crystal & symmetry & system & method & remark & surface energy per unit area [J m⁻²] \\
\hline
(010) MoNiB$_{2}$ surface & P2$_{1}$/m, No. 11 & 4.5 Å thin film & HSE & doubtful: it includes the strain energy of another functional's geometry & 3.41 \\
(10$\bar{1}$0) ReO$_{3}$ surface & P6/mmm, No. 191 & 15.4 Å thin film & HSE12s+SOC & doubtful: it includes the strain energy of another functional's geometry & 1.24 \\
(10$\bar{1}$0) Ba$_{2}$Ag$_{3}$In$_{6}$ surface & P$\bar{6}$2m, No. 189 & 7.4 Å thin film & PET-OMAD-S (machine-learned potential) & - & 0.65 \\
(110) TaNbCrFe surface & P4mm, No. 99 & 6.5 Å thin film & HSE & doubtful: it includes the strain energy of another functional's geometry & 2.20 \\
(110) HfIrCuAl surface & F$\bar{4}$3m, No. 216 & 4.4 Å thin film & r2SCAN+SOC & - & 1.81 \\
(100) TaNbWMo$_{3}$ surface & P2$_{1}$/m, No. 11 & 13.5 Å thin film & SevenNet-l3i5 (machine-learned potential) & - & 2.38 \\
(100) MgZn$_{2}$S$_{2}$Te surface & Imm2, No. 44 & 10.0 Å thin film & HSE & - & 0.31 \\
(101) Pt$_{5}$Zn$_{4}$Ga surface & P4/mmm, No. 123 & 8.4 Å thin film & r2SCAN+SOC & doubtful: it includes the strain energy of another functional's geometry & 1.64 \\